[r2SCAN on a learned potential's paths] Zn2GeSiN4 (I-4), Zn migration by the interstitial mechanism, charge: 2, path: the easiest: diffusion energy barrier = 0.60 eV
[r2SCAN with HSE06 band edges] Al3GaAs4 (P-43m), Fe substituting for Ga: acceptor level (−/0) above Ev = 1.04 eV, acceptor level (−/0) below Ec = 0.85 eV
[HSE06] Cd4ZnS5 (R3m), Zn vacancy (remark: further charges may be stable): transition level (0/2+) above Ev = 0.78 eV, transition level (0/2+) below Ec = 1.42 eV, transition level (2−/0) above Ev = 1.14 eV, transition level (2−/0) below Ec = 1.06 eV
[DD-RSH-CAM] InZn3CuS5 (P1), Al substituting for Zn, crystallographic site 1a located at 0.0, 0.2, 0.4: donor level (0/+) above Ev = 2.86 eV, donor level (0/+) below Ec = 0.03 eV
[r2SCAN] Ga5CoSc3 (P-62m), isolated Al solute atom (remark: it replaces Ga; with a chemical potential of -0.79 eV for the replaced atom): E_sol relative to the pure solute element = -0.87 eV
[HSE06] BeCu2SiSe4 (I-42m), H interstitial: transition level (−/+) above Ev = 0.54 eV, transition level (−/+) below Ec = 1.16 eV
[r2SCAN+rVV10] Bi4P6Se18 (P-1), self-trapped hole (STH): energy gain of the trapped state over the delocalized state = 0.11 eV, Et − Ev = 0.53 eV, energy cost of the lattice distortion = 0.42 eV
[r2SCAN with HSE06 band edges] yttrium pentaphosphide (P21/m), Y vacancy, Δμ at the growth limit of lowest defect ΔHf (remark: further charges may be stable): E_form at the VBM (q = 0) = 3.59 eV, E_form at the VBM (q = -1) = 4.19 eV, E_form at the VBM (q = -2) = 4.73 eV, E_form at the VBM (q = -3) = 5.27 eV
[r2SCAN with HSE06 band edges] BaGa(BO3)F2 (P63/m), Ba vacancy, in the growth that favours it most: formation energy ΔEf with the Fermi level at the center of the bandgap = 1.09 eV
[r2SCAN+rVV10] Sb0.75Bi0.25 (R-3m), randomly mixed alloy: mixing enthalpy ΔH_mix = 4.3 meV atom⁻¹, regular solution parameter Ω = 0.023 eV per shared site, mass density = 7.44 g/cm^3, relative volume of mixing ΔV_mix/V_Vegard = 0.7 %
[r2SCAN+U] calcium ferrate(IV) (Pnma), neutral Fe vacancy, Fe-rich limit: formation enthalpy = 6.73 eV
[HSE06] monoclinic zirconium oxide, Cl–vacancy defect pair (Cl_{O}–V_{Zr}) (remark: Cl_O–v_Zr can rearrange into a lower defect; v_Zr can rearrange into a lower defect): pairing energy (positive = bound) for EF at midgap = 3.13 eV, pairing energy (positive = bound) for EF at the CBM = 2.67 eV
[r2SCAN+rVV10 with HSE06 band edges] tungsten sulfide selenide (P-3m1), F substituting for S: number of unpaired electrons (q = +1) = 0.00, number of unpaired electrons (q = 0) = 1, number of unpaired electrons (q = -1) = 0.00
[HSE06] monoclinic lanthanum orthotantalate, H interstitial: transition level (−/+) above Ev = 4.23 eV, transition level (−/+) below Ec = 0.79 eV
[r2SCAN] TiZr3N4 (R-3m), (01-12)-oriented surface, terminated by a half layer of N, with a half layer of Zr, a half layer of N and ZrTi beneath: work function Φ = 3.19 eV
[r2SCAN] layered perovskite Sr2MoO4 (I4/mmm), (001) surface, ending in O over Sr: work function Φ = 1.68 eV